Simulation summary

According to hybrid DFT (HSE06), CdUO4 (R-3m) has a calculated smallest direct gap of 3.78 eV, a calculated band gap with SOC of 3.33 eV and a calculated minimum vertical band gap in the presence of SOC of 3.54 eV.
At the r2SCAN+rVV10 level, RbMnScSe3 (rubidium manganese scandium selenide) (Cmcm) shows a band center ε_4p − E_VBM of occupied Se states of -2.18 eV.
According to DFT (r2SCAN), Ba9Y2Si6O24 (R-3) has an energy separation ΔE to the next valence band of 0.00 eV.
According to DFT (r2SCAN), RbLiF3 (rubidium lithium fluoride) (P21/c) has an electron DOS effective mass of 38 m0, a CB effective density of states at 300 K of 5.8e+21 cm⁻³, a gap to the next-higher conduction band of 0.00 eV, an effective mass of a hole (m*_h) of 8.2 m0, a valence-band density-of-states effective mass of 19 m0 and a valence band effective density of states N_v at 300 K of 2e+21 cm⁻³.
According to r2SCAN+rVV10, InCrTe2 (indium chromium telluride) (R-3m) has a DOS at E_F of 0.61 per eV per atom.
According to r2SCAN+U, VOF (vanadium(III) oxyfluoride) (P21) has a net magnetic moment μ of 0.67 μB per atom.
According to r2SCAN+rVV10, TaTe5 (tantalum telluride) (Cmcm) has a Bader volume averaged over Ta sites of 15.1 Å³ and a Bader volume averaged over Te sites of 34.5 Å³.
According to DFT (r2SCAN), the 99Ru nuclear gamma resonance (NGR) spectrum of La3RuGe2 (lanthanum ruthenium germanide) (Pnma) has a Ru isomer shift δ (vs. Ru metal) of -0.21 mm/s, an electric quadrupole interaction parameter eQV_zz for ruthenium of 1.35 mm/s, a main component V_zz of the EFG tensor at Ru of 17.4 ×10²¹ V/m² and a η_Q(Ru) of 0.29.
At the r2SCAN+U+rVV10 level, Rb3MoCl6 (rubidium molybdenum chloride) (P-31c) shows a μ_Mo of 2.18 μB.
At the r2SCAN+rVV10 level, Sr3GeN (Pm-3m) shows a formation energy from the elements of -0.69 eV/atom.
At the DFT (r2SCAN) level, Ca2Ni16Zn (R3m) shows a shear modulus of elasticity of 79.2 GPa, an E-modulus of 202 GPa, a Poisson's ratio of 0.28, a D_calc of 7.61 g cm⁻³, a bulk modulus of elasticity of 151 GPa and a universal anisotropy index A^U of 0.05.
According to DFT (r2SCAN), La3Mg5Ag2 intermetallic (P4/mbm) has a net magnetic moment μ of 0.10 μB per atom.
According to r2SCAN+rVV10 shifted to the HSE06 gap, C4H8Br4Si (P-421c) has an ordinary refractive index at 589 nm of 1.77 and a refractive index at 589 nm for light polarized along c of 1.76.
According to r2SCAN+rVV10 shifted to the HSE06 gap, Ba2As (barium arsenide) (Cmc21) has a n_a(589 nm) of 3.29, a refractive index at 589 nm for light polarized along b of 3.09 and a refractive index at 589 nm for light polarized along c of 3.43.
At the DFT (r2SCAN) level, YMn8Fe4 intermetallic (Cm) shows a shear modulus of elasticity of 65.1 GPa, an E-modulus of 154 GPa, a Poisson's ratio of 0.18, a D_calc of 6.72 g cm⁻³, a bulk modulus of elasticity of 80.9 GPa and a universal anisotropy index A^U of 0.29.
According to DFT (r2SCAN), Y2MgCu2 intermetallic (Cmmm) has a main component V_zz of the EFG tensor at Y of -1.52 ×10²¹ V/m², a η_Q(Y) of 0.63, a main component V_zz of the EFG tensor at Mg of -1.39 ×10²¹ V/m², a η_Q(Mg) of 0.48, a Mg quadrupolar coupling constant C_Q (absolute value) of 6.69 MHz and a position of the highest-frequency peak in the magnesium NQR spectrum of 1.93 MHz.